Computed values

C$_{12}$H$_{12}$N$_{6}$O$_{4}$ (space group P$\bar{1}$) by r²SCAN+rVV10 → C 2p electron count per atom (filled states) 2.7, occupied C 2p band center relative to the valence band maximum -4.73 eV, H 1s electron count per atom (filled states) 0.7, occupied H 1s band center relative to the valence band maximum -5.00 eV, O 2p electron count per atom (filled states) 4.5, occupied O 2p band center relative to the valence band maximum -3.41 eV